DFT results

crystal; symmetry; case; method; remark; result
Zr3Sn3N8; R-3m; -; PBEsol; -; "lowest optical phonon at the zone centre (negative if imaginary) 85.49 cm⁻¹; mean electronic relative permittivity 8.399; long-wavelength refractive index (mean over directions) 2.898"
Sr3ZrRuO7; I4mm; -; SevenNet-l3i5 (machine-learned potential); -; lowest optical phonon at the zone centre (negative if imaginary) 42.95 cm⁻¹
ZrOSe; F-43m; -; PBE; -; lowest optical phonon at the zone centre (negative if imaginary) -127.5 cm⁻¹
AgCuSe; Cmcm; +3.6% [001]/[100] shear strain; MACE-MPA-0+D3(BJ) (machine-learned potential); -; lowest optical phonon at the zone centre (negative if imaginary) 36.87 cm⁻¹
CsK; Pm-3m; under biaxial strain of -2% in the (001) plane; PBEsol; doubtful: the differences between the cells may be largely numerical noise or rounding; lowest optical phonon at the zone centre (negative if imaginary) 53.41 cm⁻¹
hexagonal-diamond Ge; -; -2.25% axial strain in the [11-20] direction; PET-OMAD-S (machine-learned potential); -; lowest optical phonon at the zone centre (negative if imaginary) 55.30 cm⁻¹
InBNP; P3m1; -; PBEsol; -; lowest optical phonon at the zone centre (negative if imaginary) 126.5 cm⁻¹
CoNi4Si10; Immm; -; PBEsol; -; lowest optical phonon at the zone centre (negative if imaginary) 102.9 cm⁻¹
GeSb2SeTe3; -; two-dimensional crystal, biaxial strain ε∥ = +4%; optB88-vdW; -; lowest optical phonon at the zone centre (negative if imaginary) 23.44 cm⁻¹
TaPbSe2; P-6m2; -; r2SCAN; -; lowest optical phonon at the zone centre (negative if imaginary) 21.38 cm⁻¹
Ca2ZrTiO6; Amm2; on the lattice of Pb2ZrTiO6; PBE; -; "lowest optical phonon at the zone centre (negative if imaginary) -73.79 cm⁻¹; mean electronic relative permittivity 4.405; long-wavelength refractive index (mean over directions) 2.099"
VSiC2; P63mc; -; PET-MAD-S 1.6 (machine-learned potential); -; lowest optical phonon at the zone centre (negative if imaginary) 125.2 cm⁻¹